Calculated properties

HISS gives V_O near the m-ZrO2(001)/a-SiO2 interface (site 5.9 Å inside monoclinic ZrO2, counted from interface 2, coordinated to 3 Zr) (remark: one site in one model; shallow levels aren't counted) a lowest-energy charge state with the Fermi level at the valence-band maximum of monoclinic ZrO2 of 2 e and a lowest-formation-energy charge state for E_F at the conduction band edge of m-ZrO2 of -2 e.